First-principles data

1. H2PO4⁻ attack on a Si(OSiH3)F2-OSiH3 cluster representing SiO2 with Si–O bond rupture in aqueous medium, explicit solvation by 3 further H2O, 1 mol dm⁻³ etchant, associative mechanism as an alternative to the lowest route found: PBE0-D3(BJ)/SMD//B3LYP-D4 (remark: this method missed its lab check) ΔG‡ at 25 °C (maximum rise in G from the reactants or any prior minimum) 43.3 kJ/mol
2. m-HfO2, Pd on the Hf site, net spin moment: 1 μB for charge -1, 0 μB for charge -2, metastable defect configuration for charge -2: HISS (remark: a lower electronic state was found; the host also self-traps holes; such values missed their lab check) PL FWHM (0 K, hole capture, initial charge -2) 0.53 eV